DFT results

| compound | system | theory | remark | Zn 2p BE shift vs. mean Zn BE of the defect-free film [eV] |
|---|---|---|---|---|
| amorphous gallium zinc oxide with an atomic Ga:Zn ratio of 1:5 | Zn atom (neighbours O at 1.93, 1.95 and 1.98 Å; H at 1.67 Å; nearest metal Zn at 2.55 Å; 1.67 Å from the defect) at an O vacancy holding one H (charge +1; as H on metal; the missing O was bonded to 5 Zn; nearest metals Zn at 2.1 Å, Zn at 2.1 Å, Zn at 2.4 Å, Zn at 2.4 Å and Zn at 2.8 Å) | HSE06 ΔSCF on r2SCAN geometries | not checked against measurements; a learned potential made the glass; without the cell's charged background, about 0.2 eV higher per unit of positive charge | 0.52 |
| amorphous InGaZnO4 of low density (4.75 g/cm³) | Zn atom (neighbours O at 1.86, 1.93 and 1.96 Å; nearest metal In at 2.98 Å; 3.28 Å from the defect) at interstitial H (charge +1; as a hydroxyl; nearest metals Ga at 2.4 Å, Zn at 2.6 Å, In at 2.7 Å, Ga at 3.2 Å and Zn at 3.3 Å) | LAK ΔSCF on r2SCAN geometries | not checked against measurements; a learned potential made the glass; includes a lasting rearrangement of the glass; without the cell's charged background, about 0.2 eV higher per unit of positive charge | 0.56 |
| amorphous indium zinc oxide with an atomic In:Zn ratio of 1:2 | Zn atom (neighbours O at 1.83, 1.88 and 1.99 Å; nearest metal Zn at 2.88 Å; 2.19 Å from the defect) at an O vacancy (charge +2; the missing O was bonded to 2 In and 1 Zn; nearest metals In at 2.1 Å, Zn at 2.2 Å, In at 2.3 Å, Zn at 2.6 Å and Zn at 3.2 Å) | r2SCAN ΔSCF | not checked against measurements; a learned potential made the glass; without the cell's charged background, about 0.2 eV higher per unit of positive charge | 1.03 |